Calculated properties

We ran PBE0-D3(BJ)/SMD//B3LYP-D4 on the SiH₂(OH)-H + CH3CO3H reaction (Si–H oxidation, aqueous) (stepwise oxidative pathway, 1 M etchant, 3 added explicit waters) (remark: this method missed its lab check) and found that its Gibbs energy of activation at 25 °C taken as the largest increase from the reactants or any preceding minimum is 80.2 kJ mol⁻¹ and its per-bond log10 TST rate (rate in s⁻¹) for 1 M etchant at T = 25 °C is -1.3.
When germanium-doped 2H-MoSe₂ (P63/mmc) at a doping level of 6.7×10²⁰ atoms/cm³ (2.08% Se-site substitution) (layered bulk crystal, periodic neutral dopants, pristine r2SCAN+rVV10 cell, no SOC) is calculated with r2SCAN on r2SCAN+rVV10 geometries (remark: not checked against measurements; one dopant per cell can't show mixed charge states), the number of delocalized host-band carriers per dopant atom is 0.00.
When the homogeneous gas-phase protolytic reaction between Nb(NH₂)Cl₄ and NH₃ producing Nb(NH₂)₂Cl₃ and HCl is calculated with transition-state theory with Eckart tunneling on CCSD(T)//ωB97X-D3(BJ) (remark: the same calculation in ωB97M-V missed its lab check on rates; a lower saddle may exist; its basis overbinds saddles with such heavy atoms, so the barrier is probably too low), the common logarithm of the high-pressure limiting rate coefficient in cm³ molecule⁻¹ s⁻¹ at 100 °C is -20.9, the common logarithm of the high-pressure limiting rate coefficient in cm³ molecule⁻¹ s⁻¹ at 200 °C is -19.3, the common logarithm of the high-pressure limiting rate coefficient in cm³ molecule⁻¹ s⁻¹ at 300 °C is -18.2 and the common logarithm of the high-pressure limiting rate coefficient in cm³ molecule⁻¹ s⁻¹ at 400 °C is -17.4.
When a Zn atom (bonded to 4 O; 3.94 Å from the defect) at an O vacancy holding one H (charge +1; as H on metal; the missing O was bonded to 1 In, 1 Ga and 1 Zn; nearest metals Ga at 1.7 Å, Zn at 1.8 Å, In at 2.3 Å, Zn at 3.4 Å and In at 3.5 Å) in In-Ga-Zn oxide (amorphous, 5:1:3 metal atomic ratio) is calculated with HSE06 on r2SCAN geometries (remark: such values missed their lab check; a learned potential made the glass), the QCC C_Q for Zn-67 is -23.4 MHz.
When randomly placed Mo atoms on Ti sites in TiSi2 in Fddd (2.9 per 100 lattice sites, or 9% of the Ti sites, atoms at rest, averaged over directions) is calculated with LDA + Kubo-Greenwood on PBEsol geometries (remark: the extrapolation to zero broadening is over 20% unsure), the electrical resistivity in the T → 0 limit is 20.7 uOhm cm and the residual resistivity per unit defect concentration is 7.2 μΩ cm per % of sites.
We ran rev-vdW-DF2 on r2SCAN+rVV10 geometries on the reaction Y-O + NH3 → Y-NH2 + H-O of one molecule with one Y-O bond in amorphous phase of Y₂O₃ (one representative scissile bond (2.21 Å), attacked Y centre bound to 6 O, leaving-group O bound to 4 Y at 94°, 106° and 132° to the scissile bond) (remark: barely checked against measurements; a learned potential made the glass; other bonds change too; probably about 0.2 eV too low, to judge by coupled cluster on molecules; the search is unsure in glasses with a metal; the highest of 2 saddles; includes the molecule's move from another atom, where it may react more easily; the attacked bond doesn't fully break) and found that its E_a (from the molecule's lowest state next to the bond) is 1.08 eV.
When the removal of one surface atom as AuCl2(g) on Au(111) surface carrying 10.3 adsorbed chlorine atoms per nm², with no termination before adsorption (surface area of 0.87 nm² per cell) is calculated with RPBE//r2SCAN+rVV10 (remark: not checked against measurements; a rebuilt layer, which a real surface needn't reach; an upper bound), the lowest removal energy found among the sites, with any ligands supplied by the surface is 0.79 eV.
We ran ωB97M-V/SMD//B3LYP-D4 on the cleavage of the Si–Si bond in the Si cluster model Si(SiH₃)(OH)₂-SiH₃ by aqueous HF₂⁻ (with 2 extra explicit water molecules and 1 M etchant, via an associative route) (remark: this method missed its lab check) and found that its relative Gibbs energy of the pre-reactive complex (25 °C, separated reactants as zero) is 10.1 kJ mol⁻¹, its Gibbs free energy of the first transition state (Si-F bond formation and 2 H transfers) relative to the separated reactants at 25 °C is 44.9 kJ mol⁻¹, its ΔG of the first intermediate (adduct) vs. separated reactants at 25 °C is 26.4 kJ mol⁻¹, its relative Gibbs energy of TS2 (Si-Si cleavage, 25 °C, separated reactants = 0) is 51.7 kJ mol⁻¹, its G_rel of intermediate 2 after bond scission and attachment of a new group to the center (25 °C, reference: separated reactants) is 32.8 kJ mol⁻¹ and its free energy of the product complex with respect to the isolated reactants at 25 °C is -114.2 kJ mol⁻¹.
We ran LAK on r2SCAN geometries on an H atom (neighbours In at 1.86 Å (which has 4 O), In at 2.14 Å (5 O); nearest O at 2.56 and 2.70 Å) at an O vacancy with one H 2.6 Å away (charge 0; as H on metal; the missing O was bonded to 2 In and 1 Ga; the metals nearest to the vacant site are Ga at 1.9 Å, In at 2.3 Å, In at 2.3 Å, Ga at 3.0 Å and In at 3.4 Å) in non-crystalline In-Ga oxide of metal composition In:Ga = 3:1 (remark: a learned potential made the glass; this form is never the stable one in HSE06) and found that its s-projected atomic spin population (PAW sphere) is 0.022 electrons.
We ran r2SCAN meta-GGA on ZnTe (F-43m) with Cu on 6.25% of the Zn sites (1.1×10²¹ cm⁻³) (periodic array of neutral dopants, at the undoped r2SCAN+rVV10 lattice, no spin-orbit coupling) (remark: not checked against measurements) and found that its E_VBM − E_F (pristine host, rigid bands, equal hole concentration) is 0.252 eV and its rigid-band density of states at the Fermi level of the undoped host at the same hole concentration is 7e+21 per eV per cm³.
We ran HSE06 on r2SCAN+rVV10 geometries on tetragonal (P42/nmc) HfO2 with Al on 6.25% of the cation sites and Ta on 6.25% of the cation sites (clamped to the polar phase's (001) plane at 0% biaxial strain, in its own lowest orientation, one quasi-random Hf28Al2Ta2O64 cell) (remark: not checked against measurements; the tetragonal cell is distorted, and is tetragonal only on average) and found that its highest occupied energy level vs. that of the ferroelectric Pca2_1 film, aligned on the anions is -0.16 eV and its conduction-band offset relative to the polar Pca21 film (anion-aligned) is -0.13 eV.
When HCOOH* → COOH* + H* on Rh(111) precovered with 9.9 F/nm² (in-plane cell area 1.01 nm²) is calculated with r2SCAN+rVV10//rev-vdW-DF2 (remark: the same calculation in rev-vdW-DF2 missed its lab check on clean surfaces' barriers; the barrier may be too high, as the path starts above the reactants' lowest state; the slab's lower magnetic state isn't used), the activation energy from the adsorbed reactant is 1.07 eV and the transition-state energy relative to the separately adsorbed products is 0.81 eV.
We ran rev-vdW-DF2 on BHI₂(a) → BHI(a) + I(a) on the Mo(111) facet (remark: the saddle is mainly another motion than the bond's breaking; a reactant or product has no intact minimum; further bonds break past the saddle) and found that its r(I···B) of the scissile bond in the transition structure is 2.19 Å, its TS imaginary mode frequency with a frozen slab (absolute value) is 88 1/cm, its Bader charge on the adsorbate in the transition state (net) is -0.28 e and its ZPE correction to the forward barrier is -0.01 eV.
We ran PBE0-D4//rev-vdW-DF2 on solid Yb(hmds)2(tmeda) (molecular crystal, space group C2/c, 2 formula units per primitive cell) (remark: the same calculation in rev-vdW-DF2 missed its lab check on differences between like compounds) and found that its electronic sublimation energy (no vibrational corrections) is 139.0 kJ mol⁻¹, its heat of sublimation at 298 K (approximated as static energy − 2RT) is 134.0 kJ mol⁻¹ and its ΔE_disp (D4 part of the static sublimation energy) is 145.1 kJ mol⁻¹.
When a C atom (bonded to H, O and 2 C) of intact adsorbed AlMe2(OiPr) on clean (0001) surface of β-Si₃N₄ (θ = 0.67 nm⁻²) is calculated with r2SCAN on r2SCAN+rVV10 geometries (remark: the surface is metastable, as it has a lower form; at best metastable, as a reacted form is lower), the Bader effective charge of carbon in the ground state is 0.35 e, the C Bader charge (core-hole state, incl. hole charge) is -0.62 e and the number of electrons gained by the adsorbate on core-hole formation from Bader analysis, which overestimates the charge transfer is 0.17.
We ran r2SCAN meta-GGA on an interstitial O₂ molecule in a-InGaZnO of composition In:Ga:Zn = 1:1:2 (charge -1, as a superoxide ion, with O bonded to Ga at 2.10 Å, In at 2.38 Å, and O bonded to Zn at 2.06 Å) (remark: a learned potential made the glass) and found that its oxygen–oxygen bond length is 1.315 Å, its wavenumber of the highest harmonic normal mode of the defect in a frozen host is 1200 1/cm and its ⟨q_Bader⟩ of those O atoms is -0.41 e.
We ran r2SCAN+rVV10//rev-vdW-DF2 on the reaction NH3* + F* → NH2* + HF* on Ru(0001) precovered with 13.8 O per nm² (in-plane cell area 1.02 nm²) (remark: the same calculation in rev-vdW-DF2 missed its lab check on clean surfaces' barriers; the layer rearranges into a higher form than its reference, and a lower one may exist) and found that its activation energy E_a (reference: reactants adsorbed separately) is 0.62 eV, its transition-state energy relative to the separately adsorbed products is 0.77 eV and its E_TS(covered) − E_TS(clean), both relative to the gas phase is 1.70 eV.
We ran PBEsol on HSE06 geometries on the nitrogen–oxygen complex (N_P–O_P) in zinc-blende GaP (charge 0, spin 1/2, about Cs symmetry, nucleus: P with 4 Ga at 2.35 to 2.38 Å, 5.51 Å from the atom with the most spin) and found that its spin-up minus spin-down electron count in the atom's Voronoi cell is 0.015 electrons.
We ran r2SCAN on r2SCAN+rVV10 geometries on one triplet O2 molecule in amorphous phase of SnO₂ (lowest-energy site in one cell, centered 2.3 Å from the nearest atom of the pristine glass, shortest O–O contact 2.39 Å) (remark: not checked against measurements; a learned potential made the glass; the search can miss sites where the gas takes an electron or reacts) and found that its solution energy (relative to the free gas, negative if bound) is 1.00 eV.
We ran BEEF-vdW on rev-vdW-DF2 geometries on an ordered monolayer of the phosphonic acid C18H39O3P (R-PO(OH)2 → RPO3H* + ½ H2, R = octadecyl) on adsorbate-free Al(111) surface (3.63 molecules per square nanometre, with 1 in the computational cell) (remark: not checked against measurements) and found that its WF of the uncoated surface is 4.29 eV.
When a free-standing HfO₂ slab (parent phase: polar orthorhombic Pca21, orientation: (100), cation layers: 6) (polar along c, 1 × (2 N in place of 3 O) on each face of the 25 Å² cell) is calculated with r2SCAN+rVV10 (remark: not checked against measurements; the k-mesh can miss a band edge), the χ (bulk CBM, two-surface average) is 3.25 eV.
When H-terminated 4H-SiC(000-1) (one H per top C) with 12.2 H per nm² replaced by I (surface area of 0.98 nm² per cell) is calculated with r2SCAN+rVV10 (remark: a rebuilt layer, which a real surface needn't reach; on the hexagonally stacked one of this polytype's two terraces), the Q_Bader (mean) of added I bound to 1 Si is -0.52 e and the d(I-Si), mean for added I bonded to 1 Si is 2.443 Å.
When the manganese–lithium complex (Mn_Ga–Liᵢ) in α-GaN (charge +1, spin 2, about C1 symmetry, nucleus: Ga with 4 N at 1.88 to 2.00 Å and 1 Li at 2.33 Å, 3.39 Å from the atom with the most spin) is calculated with DD-PBE0 on HSE06 geometries, the ⁶⁹Ga quadrupolar coupling constant C_Q is -25.0 MHz and the spin-up minus spin-down electron count in the atom's Voronoi cell is 0.014 electrons.
We ran ωB97X-D3(BJ) on the gas-phase ligand exchange HfH3I + SiH4 → HfH4 + SiH3I and found that its newly formed Hf–H bond distance in product 1 is 1.85 Å, its Hf-H Mayer BO (bond formed, product 1) is 0.96, its partial atomic charge (Hirshfeld) on Hf in product 1 is 0.76 e, its r_Si–I (new bond in product 2) is 2.42 Å, its Mayer bond order of the second product's new silicon–iodine bond is 1.14 and its Hirshfeld charge on Si in the second product is 0.28 e.